First-principles data

Task: estimate the PBE result for CuInIr4O8 in F-43m.
Answer: lattice constant a 8.878 Å, density 10.21 g/cm³ and mean distance to the nearest neighbour 2.094 Å

Q: What does WC give for rock-salt KBr in Fm-3m?
A: The formation energy is -1.85 eV/atom.
When it is measured, the formation enthalpy is -93.7 kcal/mol (NaCl type, 298 K).

Q: What does LAK give for Ti2WC2Si in P63mc (remark: doubtful: it includes the strain energy of another functional's geometry)?
A: The formation energy is -0.59 eV/atom.

Q: What does r2SCAN give for MoRuSi in F-43m?
A: The lowest optical phonon at the zone centre (negative if imaginary) is 225.2 cm⁻¹.